First-principles data

- AsPTe3 (space group Cm): LDA volume 26.7 Å³ per atom
- ScRhNiCu (space group F-43m): r²SCAN volume 13.8 Å³ per atom
- Ag3NbS2TeSe (space group Cm), -2% biaxial strain in the (001) plane: vdW-DF3-opt1 volume 26.8 Å³ per atom
- MoIr5 (space group Cmmm): HSE06 density of states within about 0.2 eV of the Fermi level 0.490 states/eV per atom, shear modulus (Hill average) 241.0 GPa, Young's modulus (Hill average) 596.9 GPa, Poisson's ratio (Hill average) 0.238, longitudinal speed of sound in a polycrystal 5.826 km/s, transverse speed of sound in a polycrystal 3.414 km/s
- Mg3CdAs8 (space group C222): PBEsol (remark: doubtful) static dielectric constant 16.7
- InAlPSb (space group Pmc21): HSE06 density 4.502 g/cm³, mean distance to the nearest neighbour 2.495 Å, lattice constant a 4.269 Å, lattice constant b 7.338 Å, lattice constant c 6.935 Å, mean distance from In to its 4 nearest neighbours 2.699 Å
- HGaO2 (space group P1), on the lattice of HFeO2: r²SCAN+rVV10 mean distance to the nearest neighbour 1.469 Å, mean distance from the Ga site to its 6 nearest neighbours 2.002 Å
- RhCu2Ga (space group P4/mmm), +3% uniaxial strain along [110], other dimensions held: HSE06 density of states within about 0.2 eV of the Fermi level 0.174 states/eV per atom, mean Fermi velocity 8.214 10⁵ m/s, energy relative to the unstrained cell 10.38 meV/atom, uniaxial stress, positive in tension 8.189 GPa
- PdAlSb (space group F-43m), on the lattice of NiAlSb: r²SCAN (remark: without LO-TO splitting) highest zone-center phonon frequency 276 cm⁻¹
- La2Pt2SbP (space group P3m1): PET-OMat-S (machine-learned potential) shear modulus (Hill average) 30.49 GPa, Young's modulus (Hill average) 82.47 GPa, elastic constant C11 159.9 GPa, elastic constant C12 96.11 GPa, elastic constant C13 69.40 GPa, elastic constant C33 96.06 GPa
- MgCd3Se4 (space group R3m): DD-RSH-CAM theoretical smallest direct gap 2.306 eV
- CsScSeTe (space group R3m): MACE-MPA-0 (machine-learned potential) (remark: without LO-TO splitting) highest zone-center phonon frequency 237 cm⁻¹
- Lu2Mg (space group P63/mmc): HSE06 elastic constant C33 99.19 GPa, elastic constant C44 28.33 GPa, Poisson's ratio (Hill average) 0.214, longitudinal speed of sound in a polycrystal 3.369 km/s, transverse speed of sound in a polycrystal 2.032 km/s, elastic Debye temperature 219.8 K
- Sc4PtIr3 (space group I4/mmm): PET-OMat-S (machine-learned potential) volume 17.1 Å³ per atom
- Sn3Ge2S10 (space group P-3m1), -1.6% biaxial strain in the (0001) plane: DSH theoretical smallest direct gap 2.181 eV
- CsRbAu2I2F4 (space group Cm): PBEsol (remark: doubtful) hole mass (harmonic mean over directions) 2.139 m_e